Computed values

According to r2SCAN+rVV10, K₃ScS₃ in C2/m has a main component V_zz of the EFG tensor at Sc of 3.68 ×10²¹ V/m², a η of the EFG at Sc of 0.08, a magnitude of C_Q(Sc) of 19.6 MHz and a highest NQR transition frequency for Sc of 4.19 MHz.
According to r2SCAN+rVV10, C10H18I2O4Sn in C2/c has a main component V_zz of the EFG tensor at Sn of -48.4 ×10²¹ V/m², a η of the EFG at Sn of 0.03, a main component V_zz of the EFG tensor at I of 45.0 ×10²¹ V/m², a η of the EFG at I of 0.12, a magnitude of C_Q(I) of 748 MHz and a highest NQR transition frequency for I of 224 MHz.
At the r²SCAN level, Ba4SrGa5Sn in P-6m2 shows a main component V_zz of the EFG tensor at Sr of -0.85 ×10²¹ V/m², a η of the EFG at Sr of 0.00, a magnitude of C_Q(Sr) of 6.26 MHz, a highest NQR transition frequency for Sr of 1.04 MHz, a main component V_zz of the EFG tensor at Sn of -1.24 ×10²¹ V/m² and a η of the EFG at Sn of 0.00.
According to r2SCAN+rVV10, C₈H₁₀N₄O₂ in P2₁/c has a main component V_zz of the EFG tensor at O of 20.3 ×10²¹ V/m², a η of the EFG at O of 0.82, a magnitude of C_Q(O) of 12.6 MHz and a highest NQR transition frequency for O of 3.42 MHz.
According to r²SCAN, Pd₁₂SiBi₃ in P4/mmm has a main component V_zz of the EFG tensor at Si of -0.75 ×10²¹ V/m² and a η of the EFG at Si of 0.00.
According to r²SCAN, NaHg₂F₅ in Cmcm has a main component V_zz of the EFG tensor at Na of 0.94 ×10²¹ V/m², a η of the EFG at Na of 0.36, a magnitude of C_Q(Na) of 2.36 MHz and a highest NQR transition frequency for Na of 1.20 MHz.
At the r²SCAN level, RbCo₂As₂ in I4/mmm shows a main component V_zz of the EFG tensor at Rb of -4.84 ×10²¹ V/m², a η of the EFG at Rb of 0.00, a magnitude of C_Q(Rb) of 15.6 MHz, a highest NQR transition frequency for Rb of 7.80 MHz, a main component V_zz of the EFG tensor at Co of -1.31 ×10²¹ V/m² and a η of the EFG at Co of 0.00.
At the r²SCAN level, Zr4IrPt in P4/mcc shows a main component V_zz of the EFG tensor at Zr of 9.32 ×10²¹ V/m², a η of the EFG at Zr of 0.69, a magnitude of C_Q(Zr) of 39.6 MHz and a highest NQR transition frequency for Zr of 11.0 MHz.
At the r²SCAN level, Ba2InRuO6 in Fm-3m shows a main component V_zz of the EFG tensor at Ba of 0.187 ×10²¹ V/m², a η of the EFG at Ba of 0.00, a magnitude of C_Q(Ba) of 1.07 MHz, a highest NQR transition frequency for Ba of 0.533 MHz, a main component V_zz of the EFG tensor at In of -0.015 ×10²¹ V/m² and a η of the EFG at In of 0.00.
At the r²SCAN level, Li₂Rh₂GeO₆ in C2/m shows a main component V_zz of the EFG tensor at Ge of -6.73 ×10²¹ V/m², a η of the EFG at Ge of 0.87, a magnitude of C_Q(Ge) of 31.9 MHz and a highest NQR transition frequency for Ge of 4.98 MHz.
At the r²SCAN level, Ba₂Nb₆O₁₅(TeO₃)₂ in C2/m shows a main component V_zz of the EFG tensor at Ba of 10.2 ×10²¹ V/m², a η of the EFG at Ba of 0.04, a magnitude of C_Q(Ba) of 58.2 MHz, a highest NQR transition frequency for Ba of 29.1 MHz, a main component V_zz of the EFG tensor at Te of -47.9 ×10²¹ V/m² and a η of the EFG at Te of 0.04.
According to r2SCAN+U+rVV10, ZnMnBr₄ in R3̄m has a main component V_zz of the EFG tensor at Zn of 0.42 ×10²¹ V/m², a η of the EFG at Zn of 0.01, a magnitude of C_Q(Zn) of 1.23 MHz, a highest NQR transition frequency for Zn of 0.368 MHz, a main component V_zz of the EFG tensor at Mn of -0.116 ×10²¹ V/m² and a η of the EFG at Mn of 0.44.
At the r²SCAN level, La₄IrGe₂ in C2/m shows a main component V_zz of the EFG tensor at Ge of 10.9 ×10²¹ V/m², a η of the EFG at Ge of 0.32, a magnitude of C_Q(Ge) of 51.5 MHz and a highest NQR transition frequency for Ge of 8.52 MHz.
According to r²SCAN, yavapaiite-type BaZr(PO₄)₂ has a main component V_zz of the EFG tensor at Ba of -7.56 ×10²¹ V/m², a η of the EFG at Ba of 0.24, a magnitude of C_Q(Ba) of 43.1 MHz, a highest NQR transition frequency for Ba of 21.8 MHz, a main component V_zz of the EFG tensor at Zr of -7.13 ×10²¹ V/m² and a η of the EFG at Zr of 0.37.
According to r²SCAN, KAlSiO₄ in P31c has a main component V_zz of the EFG tensor at K of -1.18 ×10²¹ V/m², a η of the EFG at K of 0.00, a magnitude of C_Q(K) of 1.72 MHz, a highest NQR transition frequency for K of 0.860 MHz, a main component V_zz of the EFG tensor at Al of 0.41 ×10²¹ V/m² and a η of the EFG at Al of 0.00.
At the r²SCAN level, SrRhAgP in P4/nmm shows a main component V_zz of the EFG tensor at Ag of 11.8 ×10²¹ V/m², a η of the EFG at Ag of 0.00, a main component V_zz of the EFG tensor at P of -2.83 ×10²¹ V/m² and a η of the EFG at P of 0.00.
At the r2SCAN+rVV10 level, BaAtF in P4/nmm shows a main component V_zz of the EFG tensor at Ba of 7.79 ×10²¹ V/m², a η of the EFG at Ba of 0.00, a magnitude of C_Q(Ba) of 44.4 MHz, a highest NQR transition frequency for Ba of 22.2 MHz, a main component V_zz of the EFG tensor at At of 0.049 ×10²¹ V/m² and a η of the EFG at At of 0.00.
At the r2SCAN+U level, ganomalite (Ca₅Pb₉MnSi₉O₃₃) shows a main component V_zz of the EFG tensor at Mn of -3.90 ×10²¹ V/m², a η of the EFG at Mn of 0.00, a magnitude of C_Q(Mn) of 31.2 MHz and a highest NQR transition frequency for Mn of 9.35 MHz.
At the r2SCAN+rVV10 level, C₁₁H₁₆N₂O₂SiW in P1̄ shows a main component V_zz of the EFG tensor at W of 9.22 ×10²¹ V/m², a η of the EFG at W of 0.61, a main component V_zz of the EFG tensor at Si of 2.33 ×10²¹ V/m² and a η of the EFG at Si of 0.26.
At the r2SCAN+rVV10 level, InBrF₂ in C2/m shows a main component V_zz of the EFG tensor at In of 3.89 ×10²¹ V/m², a η of the EFG at In of 0.41, a magnitude of C_Q(In) of 72.7 MHz, a highest NQR transition frequency for In of 11.9 MHz, a main component V_zz of the EFG tensor at Br of -29.7 ×10²¹ V/m² and a η of the EFG at Br of 0.30.
At the r²SCAN level, Sc₃Co₂Pt in P4/mmm shows a main component V_zz of the EFG tensor at Co of 0.56 ×10²¹ V/m², a η of the EFG at Co of 0.00, a magnitude of C_Q(Co) of 5.64 MHz and a highest NQR transition frequency for Co of 1.21 MHz.
According to r²SCAN, Nb₃GaCN in P3̄m1 has a main component V_zz of the EFG tensor at Ga of -14.2 ×10²¹ V/m², a η of the EFG at Ga of 0.00, a magnitude of C_Q(Ga) of 58.8 MHz, a highest NQR transition frequency for Ga of 29.4 MHz, a main component V_zz of the EFG tensor at C of -0.18 ×10²¹ V/m² and a η of the EFG at C of 0.00.
According to r²SCAN, YRuB in P6̄m2 has a main component V_zz of the EFG tensor at Y of -7.98 ×10²¹ V/m², a η of the EFG at Y of 0.00, a main component V_zz of the EFG tensor at Ru of -1.26 ×10²¹ V/m², a η of the EFG at Ru of 0.00, a magnitude of C_Q(Ru) of 14.0 MHz and a highest NQR transition frequency for Ru of 4.20 MHz.
According to r²SCAN, HfZrCo in Fmmm has a main component V_zz of the EFG tensor at Hf of 18.4 ×10²¹ V/m², a η of the EFG at Hf of 0.82, a magnitude of C_Q(Hf) of 1502 MHz, a highest NQR transition frequency for Hf of 299 MHz, a main component V_zz of the EFG tensor at Zr of 9.37 ×10²¹ V/m² and a η of the EFG at Zr of 0.85.
At the r2SCAN+U level, Mn₃In₂Sb₃O₁₄ in C2/m shows a main component V_zz of the EFG tensor at In of -16.8 ×10²¹ V/m², a η of the EFG at In of 0.62, a magnitude of C_Q(In) of 313 MHz and a highest NQR transition frequency for In of 50.5 MHz.
At the r²SCAN level, YCuAl3 in Pnma shows a main component V_zz of the EFG tensor at Y of 3.83 ×10²¹ V/m², a η of the EFG at Y of 0.88, a main component V_zz of the EFG tensor at Cu of 1.84 ×10²¹ V/m², a η of the EFG at Cu of 0.33, a magnitude of C_Q(Cu) of 9.77 MHz and a highest NQR transition frequency for Cu of 4.98 MHz.
According to r2SCAN+rVV10, POF in Pna2₁ has a main component V_zz of the EFG tensor at P of -16.2 ×10²¹ V/m², a η of the EFG at P of 0.11, a main component V_zz of the EFG tensor at O of 12.1 ×10²¹ V/m², a η of the EFG at O of 0.36, a magnitude of C_Q(O) of 7.49 MHz and a highest NQR transition frequency for O of 2.19 MHz.
According to r2SCAN+rVV10, RbInThBr₆ in P3̄1c has a main component V_zz of the EFG tensor at Br of -6.60 ×10²¹ V/m², a η of the EFG at Br of 0.73, a magnitude of C_Q(Br) of 49.3 MHz and a highest NQR transition frequency for Br of 26.8 MHz.
At the r2SCAN+rVV10 level, CsAg2AuTe2 in C2/m shows a main component V_zz of the EFG tensor at Cs of -3.85 ×10²¹ V/m², a η of the EFG at Cs of 0.03, a magnitude of C_Q(Cs) of 0.319 MHz and a highest NQR transition frequency for Cs of 0.068 MHz.
At the r²SCAN level, CuNb₄S₈ in P6₃/mmc shows a main component V_zz of the EFG tensor at Cu of 1.33 ×10²¹ V/m², a η of the EFG at Cu of 0.00, a magnitude of C_Q(Cu) of 7.08 MHz and a highest NQR transition frequency for Cu of 3.54 MHz.
According to r2SCAN+rVV10, C₁₈H₁₈CuN₈O₁₆ in P1̄ has a main component V_zz of the EFG tensor at Cu of -10.2 ×10²¹ V/m², a η of the EFG at Cu of 0.13, a magnitude of C_Q(Cu) of 54.3 MHz and a highest NQR transition frequency for Cu of 27.2 MHz.
According to r²SCAN, Ba₈IrAgAu₂ in P2/m has a main component V_zz of the EFG tensor at Ag of 3.50 ×10²¹ V/m² and a η of the EFG at Ag of 0.66.